Calculated properties

| formula | space group | case | theory | remark | result |
|---|---|---|---|---|---|
| θ-Al2O3 | C2/m | (100) surface, 11.6 Å film | WC | - | ionization potential (IP) 7.07 eV |
| HfZr2CN2 | No. 164 | (10-10)-oriented surface, 8.4 Å film | DFT (PBEsol) | - | γ_surf 2.95 J m⁻² |
| Ga3Al3NAs5 | No. 25 | neutral missing Al atom (VAl) (site 3 of 3), 24-atom cell | DFT (PBE) | doubtful | net spin magnetisation per cell 0.403 μ_B; maximum local spin moment 0.070 μ_B |
| CoZnAsBr | No. 160 | (11-20)-oriented surface, 5.3 Å film | RPBE | - | E_vac − E_F 4.62 eV |
| GeSb2S4 | No. 160 | Li-on-Ge substitution (LiGe), 1 in 4 | rev-vdW-DF2 | - | substitution energy E_sub -1.31 eV |
| anti-NiAs-type NbN | - | - | PW91 | - | density of electronic states g(E) within roughly 0.2 eV on either side of the Fermi level 0.205 states/eV per atom; mean Fermi speed 4.501 10⁵ m/s |
| Ga2Al4PAs5 | No. 156 | neutral Ga antisite on the As site (GaAs) (site 4 of 5), 36-atom cell | r2SCAN meta-GGA | - | calculated max. energy gap near E_F 0.672 eV; calculated highest occupied to lowest unoccupied eigenvalue gap 0.000 eV |
| BaSi | No. 63 | (0 0 1)-oriented surface, 8.2 Å film | DFT (PBE) | doubtful: it includes the strain energy of another functional's geometry | γ_surf 0.54 J m⁻² |